We ran hybrid DFT (HSE06) on Ra₂ZnF₆ (space group P-3m1, trigonal) (same cell size and shape as Ba₂ZnF₆) and found that its calculated direct band gap is 8.024 eV. When SrPbS₂ (space group P4/mmm, tetragonal) is calculated with hybrid DFT (HSE06), the calculated direct band gap is 1.282 eV.